r2SCAN gives an intermetallic Pd₅Ag₂(0 0 1) slab (C2/c) (7.1 Å slab) a vacuum work function of 4.67 eV.